ωB97X-D3(BJ) gives gaseous InMe(OtBu)⁻ (singlet, anion of: (tert-butoxo)(methyl)indium) a zero-point energy of 4.301 eV. ωB97X-D3(BJ) predicts that gaseous Nb(OEt)5⁻ (doublet, anion of: pentaethoxoniobium) has a zero-point energy of 9.550 eV. ωB97X-D3(BJ) predicts that gaseous InBr3(thf)⁺ (doublet, cation of: tribromo(tetrahydrofuran)indium) has a zero-point energy of 3.325 eV. ωB97X-D3(BJ) gives gaseous SiH2(NsBu2) (name: (di-sec-butylamido)dihydridosilicon) a zero-point energy of 7.354 eV. ωB97X-D3(BJ) gives gaseous CF3CF2CH3⁻ (doublet, much stretched, anion of: 1,1,1,2,2-pentafluoropropane) (remark: the ion is at best metastable) a zero-point energy of 1.629 eV. ωB97X-D3(BJ) gives gaseous NO2 (name: nitrogen dioxide) a zero-point energy of 0.247 eV. ωB97X-D3(BJ) predicts that gaseous LiF⁺ (doublet, cation of: lithium fluoride) has a zero-point energy of 0.017 eV and a harmonic wavenumber of 279 cm-1. ωB97X-D3(BJ) gives gaseous GeFBr (name: bromofluorogermylene) a zero-point energy of 0.073 eV. ωB97X-D3(BJ) gives gaseous Me2O⁺ (doublet, cation of: dimethyl ether) a zero-point energy of 2.083 eV. ωB97X-D3(BJ) gives gaseous InCl2Br⁺ (doublet, cation of: bromodichloroindium) a zero-point energy of 0.080 eV. ωB97X-D3(BJ) predicts that gaseous AlH2(SH)⁺ (doublet, cation of: dihydrido(sulfanyl)aluminium) has a zero-point energy of 0.580 eV, a lowest harmonic wavenumber of 137 cm-1 and a highest harmonic wavenumber of 2678 cm-1. ωB97X-D3(BJ) gives gaseous B(SH)⁺ (doublet, cation of: (sulfanyl)boron) a zero-point energy of 0.263 eV. ωB97X-D3(BJ) gives gaseous MoF5 (name: molybdenum pentafluoride) a zero-point energy of 0.304 eV, a lowest harmonic wavenumber of 65 cm-1 and a highest harmonic wavenumber of 785 cm-1. ωB97X-D3(BJ) predicts that gaseous In(iPr-fmd)2 (name: bis(N,N'-diisopropylformamidinato)indium) has a zero-point energy of 11.833 eV. ωB97X-D3(BJ) predicts that gaseous ScCl3⁻ (doublet, anion of: scandium trichloride) has a zero-point energy of 0.080 eV. ωB97X-D3(BJ) predicts that gaseous CoCl2(tmeda) (name: dichloro(tetramethylethylenediamine)cobalt) has a zero-point energy of 6.292 eV. ωB97X-D3(BJ) predicts that gaseous Fe(C4H6) (name: (butadiene)iron) has a zero-point energy of 2.335 eV. ωB97X-D3(BJ) predicts that gaseous Mo(C6H6)(CO)2 (name: (benzene)dicarbonylmolybdenum) has a zero-point energy of 3.262 eV. ωB97X-D3(BJ) gives gaseous GaCl2(SMe) (name: dichloro(methanethiolato)gallium) a zero-point energy of 1.153 eV, a lowest harmonic wavenumber of 60 cm-1 and a highest harmonic wavenumber of 3192 cm-1. ωB97X-D3(BJ) gives gaseous Mo(iPr)Cl5⁻ (doublet, anion of: pentachloro(isopropyl)molybdenum) a zero-point energy of 2.737 eV. ωB97X-D3(BJ) gives gaseous MoHCl⁺ (sextet, rearranged, cation of: chlorohydridomolybdenum) a zero-point energy of 0.225 eV. ωB97X-D3(BJ) predicts that gaseous Mo(O)H2 (name: dihydridooxomolybdenum) has a zero-point energy of 0.390 eV. ωB97X-D3(BJ) gives gaseous Ti(OEt)⁻ (triplet, anion of: ethoxotitanium) a zero-point energy of 1.876 eV. ωB97X-D3(BJ) gives gaseous BeBr (name: beryllium monobromide) a zero-point energy of 0.044 eV and a harmonic wavenumber of 707 cm-1. ωB97X-D3(BJ) gives gaseous MnMe(CO)2⁻ (quartet, anion of: dicarbonyl(methyl)manganese) a zero-point energy of 1.305 eV. ωB97X-D3(BJ) predicts that gaseous TaCl4(OCH2CF3)⁻ (doublet, anion of: tetrachloro(2,2,2-trifluoroethoxo)tantalum) has a zero-point energy of 1.423 eV. ωB97X-D3(BJ) predicts that gaseous SiCl3(NHtBu)⁻ (doublet, anion of: (tert-butylamino)trichlorosilane) has a zero-point energy of 3.906 eV. ωB97X-D3(BJ) predicts that gaseous Si(NSi2H6)⁺ (singlet, cation of: (disilylamido)silicon) has a zero-point energy of 1.571 eV. ωB97X-D3(BJ) gives gaseous SiCpMe⁺ (doublet, cation of: (cyclopentadienyl)(methyl)silicon) a zero-point energy of 3.308 eV. ωB97X-D3(BJ) predicts that gaseous MoBr(CO)2⁻ (triplet, anion of: bromodicarbonylmolybdenum) has a zero-point energy of 0.454 eV, a lowest harmonic wavenumber of 43 cm-1 and a highest harmonic wavenumber of 1957 cm-1. ωB97X-D3(BJ) gives gaseous MoO2Cl(OH) (name: chloro(hydroxo)dioxomolybdenum) a zero-point energy of 0.589 eV, a lowest harmonic wavenumber of 164 cm-1 and a highest harmonic wavenumber of 3890 cm-1. ωB97X-D3(BJ) predicts that gaseous TaCl4(OCH2CF3)⁺ (doublet, rearranged, cation of: tetrachloro(2,2,2-trifluoroethoxo)tantalum) has a zero-point energy of 1.467 eV.